Computed values

RPBE run on Ge at the Σ11 (113)[1-10] symmetric tilt grain boundary in bcc Mo, one solute atom per 0.99 nm² (remark: the same calculation in r2SCAN missed its lab check) finished: segregation energy from a substitutional site in bulk Mo (negative if bound) (most stable site) = -1.02 eV
r2SCAN+rVV10 run on P at the Mo(110)/bilayer graphene coincidence interface, substituting on the most compressed Mo site, one solute atom per 1.12 nm², matched at 16:22 surface cells, rotated by 6.2°, graphene strained by -0.1% and -2.6% (remark: not checked against measurements; an idealized interface, with no sites tried inside the graphene) finished: segregation energy from a substitutional site in bulk Mo (negative if bound) = -1.13 eV
r2SCAN meta-GGA run on V segregant at the O-terminated Mo(110)/SiO2(0001) coincidence interface (SiO2 as α-quartz), substituting on the most compressed Mo site, one solute atom per 1.19 nm², matched at 17:6 surface cells, rotated by 4.7°, SiO2 strained by -0.9% and -4.3% (remark: not checked against measurements; an idealized interface, with no sites tried inside the SiO2; the partner has distorted) finished: segregation energy from a substitutional site in bulk Mo (negative if bound) = -0.20 eV
r2SCAN meta-GGA run on Bi at the Mo(110)/TiN(111) coincidence interface with N-terminated TiN, one solute atom per 0.98 nm², matched at 14:13 surface cells, rotated by 0.8°, TiN strained by 0.2% and -2.7% (remark: not checked against measurements; an idealized interface, with no sites tried inside the TiN) finished: segregation energy from a substitutional site in bulk Mo (negative if bound) (most stable site) = -0.61 eV
r2SCAN meta-GGA run on zirconium at the coincidence-lattice interface of molybdenum (110) with the tantalum-terminated (0001) face of WC-type TaN, substituting on the most open Mo site, one solute atom per 1.05 nm², matched at 15:14 surface cells, rotated by 0.4°, TaN strained by 1.4% and -0.7% (remark: not checked against measurements; an idealized interface, with no sites tried inside the TaN) finished: segregation energy from a substitutional site in bulk Mo (negative if bound) = 0.13 eV
RPBE run on ruthenium at the coincidence-lattice interface between Mo(110) and the Si-terminated (111) face of cubic 3C-SiC, one solute atom per 0.84 nm², matched at 6:5 surface cells, rotated by 19.5°, SiC strained by 2.3% and 0.2% (remark: not checked against measurements; an idealized interface, with no sites tried inside the SiC) finished: segregation energy from a substitutional site in bulk Mo (negative if bound) (most stable site) = -0.68 eV
DFT (PBEsol) run on Ge at the coincidence interface of Mo(110) with Ru(0001), one solute atom per 1.05 nm², matched at 15:16 surface cells, rotated by 24.7°, Ru strained by 3% and 0.9% (remark: not checked against measurements; an idealized interface, with no sites tried inside the Ru) finished: segregation energy from a substitutional site in bulk Mo (negative if bound) (most stable site) = -0.56 eV
r2SCAN meta-GGA run on Cu at the Mo(110)/Ti(0001) coincidence interface, substituting on the most compressed Mo site, one solute atom per 1.05 nm², matched at 15:14 surface cells, rotated by 0.4°, Ti strained by 1.4% and -0.6% (remark: not checked against measurements; an idealized interface, with no sites tried inside the Ti; the partner has distorted; may depend strongly on the coverage) finished: segregation energy from a substitutional site in bulk Mo (negative if bound) = 0.19 eV
RPBE run on zirconium at the coincidence-lattice interface between Mo(110) and bcc Ta(110), one solute atom per 0.63 nm², matched at 9:8 surface cells, rotated by 19.5°, Ta strained by 1.1% and 1.1% (remark: not checked against measurements; an idealized interface, with no sites tried inside the Ta; an atom of the conductor has entered the other material) finished: segregation energy from a substitutional site in bulk Mo (negative if bound) (most stable site) = 0.14 eV